First-principles data

We ran LDA on W2Mo2S7Se (P3m1) (remark: doubtful: it includes the strain energy of another functional's geometry) and found that its formation energy per atom is -1.02 eV/atom. When CaAgBi (F$\bar{4}$3m, no. 216) is calculated with vdW-DF-cx, the lowest Γ-point phonon frequency excluding acoustic modes (imaginary reported as negative) is 116.8 cm^-1.